Computed values

- Br1 Cl2 Pb1 Tl1 (No. 51), at 1.5 GPa: PBEsol longest Cl bond length in the first coordination shell 3.129 Å, relative volume change -7.699 %
- ordered CsCuCl$_{1.5}$Br$_{1.5}$ (No. 8), +0.8% [010] uniaxial strain: PBEsol longest Cl bond length in the first coordination shell 2.513 Å
- hydrophilite (calcium dichloride), (100) biaxial strain, ε = +2%: PBEsol longest Cl bond length in the first coordination shell 2.734 Å, (100) out-of-plane strain -2.405 %
- As1 Cl1 Cu1 Ga1 (No. 9), +1.5% [010] uniaxial strain: PBE longest Cl bond length in the first coordination shell 2.615 Å, average strain perpendicular to the loading direction -0.504 %
- manganous chloride (MnCl$_2$) (No. 12), (001) biaxial strain, ε = -2%: rev-vdW-DF2 longest Cl bond length in the first coordination shell 2.513 Å, (001) out-of-plane strain 1.533 %
- Br1 Cl1 V1 (No. 8), at 1.5 GPa: PBE+D3(BJ) longest Cl bond length in the first coordination shell 2.463 Å, relative volume change -5.219 %
- Cl1 Cs1 O3 (No. 31), (100) biaxial strain, ε = +3%: PBE longest Cl bond length in the first coordination shell 1.513 Å, (100) out-of-plane strain -2.120 %
- CsSnClI2 (Pmmm), -1.5% uniaxial strain along [010]: PBE longest Cl bond length in the first coordination shell 2.726 Å